First-principles data

crystal	symmetry	system	measured	method	calculated energy band gap [eV]
Cd3MnS3Se	#38	+1% isotropic strain within the (001) plane	-	TASK	2.05
RhTi4Al5	#123	-	-	r2SCAN	0.00
Zr2WTi2C5	#160	R3m ordering, 12% unlike pairs	-	HSE06	0.00
C10H8N2S	#2	-	-	HISS	4.44
C2H6Cl5SeTa	#36	+2% isotropic strain within the (001) plane	-	r2SCANh	3.28
Ta2Ru5Co	#123	+3% isotropic strain within the (100) plane	-	vdW-DF2	0.00
Mo3Co4Ni5	#123	-2.25% strain along the [110] axis, no transverse cell relaxation	-	WC	0.00
HfSiO4	#216	+2.4% uniaxial deformation along [110]	unstrained HfSiO4 (amorphous): band gap 6.0 eV	GLLB-SC	9.37
cubic perovskite NaTaO3	-	-	NaTaO3 (perovskite, Pnma): band gap 4.0 eV (approximate)	LDA	2.27
Mn6N	#162	-	-	rev-vdW-DF2+SOC	0.00
Cs2AgGeBr5Cl	I4mm	on the lattice of Cs2AgPbBr5Cl	-	LDA	0.00
ordered Sr0.5Ca0.5Si2O5	#1	-	-	HSE06	6.80
ordered In0.5Al0.5P	#156	-	In0.5Al0.5P (alloy, F-43m): smallest direct gap 2.61 eV (film, 6e+17 carriers per cm³, p-type cladding layer in laser structure, photoreflectance)	LDA	1.22
Pd2GeSi	P21	on the lattice of Ni2GeSi	-	HSE06	0.00
Ta3Ge	I-4	on the lattice of Ta3Si	unstrained Ta3Ge (phase not stated): band gap 0 eV (a metal, no gap)	AM05	0.00
VF3	#221	90° spin spiral	-	LDA	0.00